Calculated properties

Crystal	Space group	Case	Theory	Remark	Result
MgZnS2	Pnma	(001) surface, 20.6 Å film	DFT (PBEsol)	-	ionization energy 5.81 eV
cubic VIr<sub>3</sub>	#221	substitutional Au on the vanadium site, substituted fraction x = 1/8	SOGGA	-	density of states within about 0.4 eV of the Fermi level 0.700 states/eV per atom
Pt<sub>3</sub>S<sub>2</sub>Te<sub>3</sub>Se	-	2D slab	AM05	doubtful	electron affinity 4.45 eV
tetragonal Fe<sub>6</sub>CoNi<sub>3</sub>	#99	-	DFT (r2SCAN)	-	density of states within about 0.4 eV of the Fermi level 0.704 states/eV per atom; spin polarisation near the Fermi level -63.31 %; largest spin moment on one atom 2.952 μB
In6Al7	R-3m	Hg substituting for In (16-fold site), 1 in 24	DFT (PBEsol)	doubtful	density of states within about 0.4 eV of the Fermi level 0.417 states/eV per atom
monoclinic TaSn<sub>3</sub>SSe<sub>7</sub>	#6	2D slab, 2-layer stack	BEEF-vdW	-	density of states within about 0.2 eV of the Fermi level 0.166 states/eV per atom
orthorhombic CdZnGeO<sub>4</sub>	#24	substitutional Sn on the Ge site, substituted fraction x = 1/4	rSCAN	doubtful: it includes the strain energy of another functional's geometry	substitution energy 1.17 eV
monoclinic CsNbP<sub>2</sub>O<sub>8</sub>	#12	neutral interstitial H, simulation box of 36 atoms	DD-PBE0	doubtful: a hybrid seldom loses a moment, so this one has probably kept a false state from its start	theoretical widest gap near the Fermi level 4.708 eV; theoretical gap between filled and empty levels 0.000 eV; net spin moment of the cell 0.000 μB; largest spin moment on one atom 0.256 μB
GaAlBi2	R3m	(11-20) surface, 6.7 Å film	hybrid DFT (HSE06)	doubtful	theoretical smallest direct gap 0.639 eV
Al2CS	P-4m2	Hg substituting for Al, 1 in 16	DFT (r2SCAN)	-	net spin moment of the cell 1 μB; largest spin moment on one atom 0.174 μB
orthorhombic MgVO<sub>3</sub>	#63	substitutional Nb on the vanadium site, substituted fraction x = 1/8	DFT (PBEsol)	-	substitution energy 0.32 eV
orthorhombic ScTiN	#62	(010) surface plane, 9.4 Å thick layer	hybrid DFT (HSE06)	-	theoretical band gap 0.00 eV
orthorhombic TaMoSe<sub>4</sub>	#51	-	vdW-DF2	-	density of states within about 0.4 eV of the Fermi level 0.572 states/eV per atom
MgCdZn<sub>4</sub>O<sub>6</sub>	-	(100) slab, approximately 13 Å in thickness, {001}-oriented with respect to the parent tetragonal axes	hybrid DFT (HSE06)	-	electron affinity 3.88 eV
orthorhombic In<sub>3</sub>GaAl<sub>2</sub>P<sub>6</sub>	#21	-	PET-OMAD-S (machine-learned potential)	-	volume 22.7 Å³ per atom
Cd5PbS6	C2/m	-	PET-OMat-S (machine-learned potential)	-	volume 21.9 Å³ per atom